Calculated properties

compound	symmetry	case	theory	remark	result
Sc2Te	I4/mmm	-1.5% biaxial strain in the (001) plane	PET-OMat-S (machine-learned potential)	-	lowest zone-center optical phonon frequency (negative if imaginary) 86.07 cm⁻¹
α-TiAu	-	+1.6% uniaxial strain along [001]	PET-OMat-S (machine-learned potential)	-	lowest zone-center optical phonon frequency (negative if imaginary) 92.09 cm⁻¹
HfRu2B2	I4/mmm	-	r2SCAN	-	lowest zone-center optical phonon frequency (negative if imaginary) 119.5 cm⁻¹
RbTl2NbSe4	I-42m	-	PBEsol	-	lowest zone-center optical phonon frequency (negative if imaginary) 23.83 cm⁻¹; mean clamped-ion dielectric constant 7.051; directionally averaged long-wavelength refractive index 2.655; ne − no -0.449
Cu3Co4Ge2	P-3m1	-	r2SCAN	doubtful	lowest zone-center optical phonon frequency (negative if imaginary) 94.60 cm⁻¹
GaBr2Cl	P1	-	r²SCAN+D3(BJ)	-	lowest zone-center optical phonon frequency (negative if imaginary) 72.14 cm⁻¹
AlB3P2Sb2	Cmm2	at 12 GPa	LDA	-	lowest zone-center optical phonon frequency (negative if imaginary) 93.81 cm⁻¹
Ga2InSb2	P-3m1	-	PET-OMat-S (machine-learned potential)	-	lowest zone-center optical phonon frequency (negative if imaginary) 53.74 cm⁻¹